formula, symmetry, method, shear sound speed (polycrystalline) [km/s], Debye temperature ΘD from the average sound velocity [K]
GaBP₂, "R3m, no. 160", PBEsol, 4.626, 608.7